Computed values

perovskite-type SrTiO3 in which calcium replaces 4 of the strontium atoms and hafnium replaces 4 of the titanium atoms in 8 formula units (space group P1, single quasi-random configuration, relaxed stress-free cell, referred to pseudocubic axes a ≤ b ≤ c) was studied in DFT (LDA) (remark: not checked against measurements; the perovskite cell's tilts and polarity may come from its cation order; the cell is polar, so this may be a frozen ferroelectric's response; omits the quantum motion that keeps real SrTiO3 non-polar; includes local shifts around the defects), where its ionic polarization from formal charges equals 7.0 μC/cm².
Within RPBE ΔSCF on r2SCAN+rVV10 geometries, a surface Co atom (bonded to 7 Si, and to Ga of the adsorbate; 0.6 Å below the adsorbate-free surface's top heavy atom) beside reacted GaCl3 (split into Cl2Ga (on Co and Si) and Cl (on Co and Si)) on clean Si-Co-Si trilayer-terminated CoSi2(111) (surface coverage 0.91 nm⁻²) (remark: its lab check passed, but had no case like this; other products may be lower) is found to have a core-level Co 2p3/2 binding-energy shift (relative to the substrate's own line) of -0.06 eV.
Within rev-vdW-DF2, the sublimation 1/2 In2(C4H7O3)2(Me)4(s) → InC6H13O3(g) (C4H7O3 has SMILES COC(=O)C(C)[O-]) (molecular crystal, space group P21) (remark: this method missed its lab check on differences between like compounds; this functional's sublimation energies depend on the pseudopotentials) is found to have a static sublimation energy (no vibrations) of 138.5 kJ/mol and a sublimation enthalpy at 298 K of 131.6 kJ/mol.
an O vacancy near the a-SiO2/monolayer-MoS2 interface (8.0 Å into the amorphous SiO2 from interface 1, total charge 0, reaction: Si-Si + a free H atom → Si• + H-Si, or a bridge of H) was studied in r2SCAN+rVV10 (remark: one path at one site in one model; may include a change elsewhere in the stack; not checked against measurements), where its energy of the transition state relative to the neutral site alone and a free H atom equals -0.07 eV and its energy of the final state relative to the neutral site alone and a free H atom equals -1.69 eV.
a free-standing (-111) film of 6 cation layers cut from monoclinic (P21/c) ZrO2 (bare, doped with 1 Ta for Zr and 1 N for O per 44 Å² cell, dopants in the second cation layer) was studied in LDA on r2SCAN+rVV10 geometries (remark: the same calculation in r2SCAN+rVV10 missed its lab check), where its segregation energy from the film's middle (negative if favorable) equals -0.231 eV per Ta.
Within DFT (r2SCAN), a Ga atom (bonded to 4 O; 3.16 Å from the defect) at interstitial H (charge -1; as H on metal; nearest metals In at 1.9 Å, In at 2.0 Å, Ga at 3.2 Å, Ga at 3.2 Å and In at 3.5 Å) in a-InGaO (In:Ga = 1:2) (remark: such values missed their lab check; a learned potential made the glass; usually not the lowest form at this charge; includes a lasting rearrangement of the glass; the sign means little, as η is near 1) is found to have a quadrupole coupling C_Q of ⁷¹Ga of -13.6 MHz and a field-gradient asymmetry η of 0.92.
Within LAK on r2SCAN geometries, an O atom (bonded to 2 Ga and 1 Zn; 3.99 Å from the defect) at interstitial H (charge -1; as a hydroxyl; nearest metals Ga at 2.3 Å, Ga at 2.5 Å, Ga at 2.5 Å, Ga at 2.6 Å and Ga at 2.7 Å) in non-crystalline In–Ga–Zn oxide with [In]:[Ga]:[Zn] = 1:4:1 (remark: such values missed their lab check; a learned potential made the glass; it may ionize in a larger cell; metals trap two of the electrons, and in HSE06 such forms are almost never as stable as charge +1) is found to have a quadrupole coupling C_Q of ¹⁷O of 4.42 MHz.
A surface O atom (bonded to 4 La; 0.7 Å below the adsorbate-free surface's top heavy atom) beside intact adsorbed acetylacetone (enol) on adsorbate-free hexagonal La2O3(0001) (surface coverage 0.83 nm⁻²) was studied in PBEsol ΔSCF on r2SCAN+rVV10 geometries (remark: its lab check passed, but had no case like this; the substrate's O line converged slowly; at best metastable, as a reacted form is lower; a little less sure, as it converged slowly), where its core-level O 1s binding-energy shift (relative to the substrate's own line) equals -0.11 eV.